First-principles data

CaYS₂ (P4/mmm) | PBEsol | elastic Debye temperature: 446.5 K
Pd₂Tl₃ (P3̄m1) | r²SCAN+SOC | density of states within about 0.2 eV of the Fermi level: 0.287 states/eV per atom
Sc9Hf2Zr (Immm) | PBEsol | density of states within about 0.4 eV of the Fermi level: 1.476 states/eV per atom
ordered AlP₀.₂₅As₀.₅Sb₀.₂₅ (R3m) | PBEsol | volume: 23.8 Å³/atom
Hf₂GaN (P6₃/mmc), +1.5% uniaxial strain along [1-100] | HISS | energy relative to the unstrained cell: 2.956 meV/atom | uniaxial stress, positive in tension: 4.088 GPa
Zn4SSe2Te (Amm2) | Stillinger-Weber (force field) | volume: 23.6 Å³/atom
Ba₂CoAgC (P4/mmm) | HSE12s+SOC | calculated band gap: 0.00 eV
ordered YPdCd₀.₅Hg₀.₅Ge₂ (C222) | PET-OMat-S (machine-learned potential) | formation energy: -0.48 eV/atom
BaZnGe (P63/mmc), +1.6% biaxial strain in the (0001) plane | MACE-MPA-0 (machine-learned potential) (remark: without LO-TO splitting) | highest zone-center phonon: 147 cm-1
SnV₂O₆ (C2/c) | r2SCAN | hole mass (harmonic mean over directions): 0.411 m_e
Mo4S2Se5Te (P3m1), on the lattice of Ti4S2Se5Te | rVV10 | density of states within about 0.4 eV of the Fermi level: 0.769 states/eV per atom
TaNbCu₃Al₃ (P4mm) | HSE06 | volume: 14.8 Å³/atom
ScAgF₄ (P4/mmm) | HSE06 | calculated band gap: 4.68 eV
ordered GeS₁.₅Te₀.₅ (P3m1) | r²SCAN+rVV10 | volume: 21.7 Å³/atom
Al₄Se₃S₂ (C2/m), on the lattice of In4Se3S2 | LDA | density of states within about 0.2 eV of the Fermi level: 0.288 states/eV per atom
K₂InBiI₆ (R3) | PET-OMat-S (machine-learned potential) | shear modulus (Hill average): 4.17 GPa | Young's modulus (Hill average): 11.09 GPa | elastic constant C11: 17.51 GPa | elastic constant C12: 9.20 GPa | elastic constant C13: 8.69 GPa | elastic constant C33: 12.20 GPa